SrPd2As2 (P4/nmm), (100) surface by r2SCAN -> surface energy per unit area 0.8 J/m²
Cu2In2S3Te (C2, #5), (30-1) surface plane by r2SCAN -> surface energy per unit area 0.5 J/m²
PtRuP8F24 (Cmm2), (112) surface by r2SCAN+rVV10 -> surface energy per unit area 0.1 J/m²
NiPdW (Pmmn, #59), (102) surface plane, spin polarisation off by r2SCAN -> surface energy per unit area 2.4 J/m²
Bi2Hf3Ru8Sc3 (Pm-3m, #221), (110) surface plane by PBEsol -> surface energy per unit area 2.0 J/m²
Cu6MgO8 (Fm-3m, #225), (110) surface plane by r2SCAN -> surface energy per unit area 1.0 J/m²
cubic perovskite O3SrTa, (210) surface plane by r2SCAN+rVV10 -> surface energy per unit area 1.4 J/m²
Al2FeOsTa2 (P2_1/m, #11), (010) surface plane by r2SCAN -> surface energy per unit area 2.5 J/m²
As4BeMgSi2 (I-4, #82), (103) surface plane by r2SCAN (remark: may be polar) -> surface energy per unit area 0.9 J/m²
Cu2SbTe2 (R-3m, #166), (0001) surface plane by r2SCAN -> surface energy per unit area 0.2 J/m²
Ge2Si5H2 (Pm), (001) surface by r2SCAN+D4 -> surface energy per unit area 0.0 J/m²
B2CaCu2NaPt6 (P6/mmm, #191), (10-11) surface plane by r2SCAN -> surface energy per unit area 1.4 J/m²
ReTi2 (P-3m1, #164), (0001) surface plane by r2SCAN -> surface energy per unit area 2.4 J/m²
BeTe2Zn (I-42d, #122), (102) surface plane by r2SCAN -> surface energy per unit area 0.4 J/m²
V3Re4Al (I4/mmm), (314) surface by r2SCAN -> surface energy per unit area 3.4 J/m²
Bi4SSe4Te (R-3m, #166), (10-14) surface plane by r2SCAN+rVV10 -> surface energy per unit area 0.4 J/m²